Simulation summary

compound	space group	system	method	remark	result
ordered In0.5Ga0.25Al0.25P	No. 156	external pressure of 8 GPa	PBEsol+SOC	-	lowest optical phonon at the zone centre (negative if imaginary) 34.86 cm⁻¹
zinc blende Si0.5Ge0.5	No. 216	uniaxial [001] strain of +3.6%	DFT (PBEsol)	-	lowest optical phonon at the zone centre (negative if imaginary) 400.6 cm⁻¹
Au2HgSiSSe3	Cm	on the lattice of Ag2HgSiSSe3	DFT (r2SCAN)	-	lowest optical phonon at the zone centre (negative if imaginary) 19.39 cm⁻¹
AuCN	No. 160	-	HSE06+D3	-	lowest optical phonon at the zone centre (negative if imaginary) 238.9 cm⁻¹
Hf2AuC	R3m	-	PET-OMAD-S (machine-learned potential)	-	lowest optical phonon at the zone centre (negative if imaginary) 73.69 cm⁻¹
alpha-O	-	-	rVV10	-	lowest optical phonon at the zone centre (negative if imaginary) 21.09 cm⁻¹
Sc4Se3SCl4	No. 42	ε_biax = +2% in the (001) plane, all other strains zero	SevenNet-l3i5+D3(BJ) (machine-learned potential)	-	lowest optical phonon at the zone centre (negative if imaginary) 71.35 cm⁻¹
Zn4O3S	No. 121	-	DFT (r2SCAN)	-	lowest optical phonon at the zone centre (negative if imaginary) 112.9 cm⁻¹; mean electronic relative permittivity 4.902; long-wavelength refractive index (mean over directions) 2.214
SnBaLi2O4	No. 121	cell parameters taken from Li2BaGeO4	DFT (PBEsol)	-	lowest optical phonon at the zone centre (negative if imaginary) 135.5 cm⁻¹; mean electronic relative permittivity 3.896; long-wavelength refractive index (mean over directions) 1.974; birefringence (extraordinary less ordinary index) 0.054
TaYN2O	No. 26	-	PET-OMat-S (machine-learned potential)	-	lowest optical phonon at the zone centre (negative if imaginary) 85.74 cm⁻¹
RuMgAs	No. 189	-	DFT (PBEsol)	-	lowest optical phonon at the zone centre (negative if imaginary) 132.9 cm⁻¹
SnCdPb2Se4	No. 160	uniaxial [0001] strain of +1.6%	DFT (r2SCAN)	-	lowest optical phonon at the zone centre (negative if imaginary) 22.01 cm⁻¹
Cd2Mg3S2Te3	R3m	-1% biaxial strain in the (0001) plane	PET-MAD-S 1.6 (machine-learned potential)	-	lowest optical phonon at the zone centre (negative if imaginary) 24.79 cm⁻¹
Pb2CoZnO2Se2	P3m1	-	DFT (PBEsol)	not the ground state	lowest optical phonon at the zone centre (negative if imaginary) 33.68 cm⁻¹
In4Mo	No. 229	-	DFT (PBEsol)	-	lowest optical phonon at the zone centre (negative if imaginary) 32.37 cm⁻¹
ordered PbS0.5Se0.5	No. 141	external pressure of 3 GPa	DFT (LDA)	-	lowest optical phonon at the zone centre (negative if imaginary) 38.99 cm⁻¹
RbSrSb	P4/nmm	-	PET-OMat-S (machine-learned potential)	-	lowest optical phonon at the zone centre (negative if imaginary) 30.07 cm⁻¹
ordered Ta0.5Nb0.5Pd	No. 123	-	DFT (LDA)	-	lowest optical phonon at the zone centre (negative if imaginary) 100.9 cm⁻¹
AgCu2Al	I-4m2	-	DFT (PBEsol)	-	lowest optical phonon at the zone centre (negative if imaginary) 96.53 cm⁻¹
Y4AsP2Se	No. 10	-1.5% isotropic strain within the (001) plane	DFT (r2SCAN)	-	lowest optical phonon at the zone centre (negative if imaginary) 105.0 cm⁻¹
Ag2Ca2SeTeF2	No. 99	cell parameters taken from Sr2Ag2SeTeF2	DFT (PBEsol)	-	lowest optical phonon at the zone centre (negative if imaginary) 38.92 cm⁻¹
TaCo2Ga	Fm-3m	-3.6% biaxial strain in the (001) plane	PET-OMat-S (machine-learned potential)	-	lowest optical phonon at the zone centre (negative if imaginary) 148.7 cm⁻¹
Mg2Ti3	No. 166	-2.4% isotropic strain within the (0001) plane	DFT (PBEsol)	-	lowest optical phonon at the zone centre (negative if imaginary) 151.1 cm⁻¹
RuW5	No. 65	-	DFT (PBEsol)	-	lowest optical phonon at the zone centre (negative if imaginary) 111.7 cm⁻¹; electron-phonon coupling constant λ 1.042; electrons' mean free path at 300 K 3.246 nm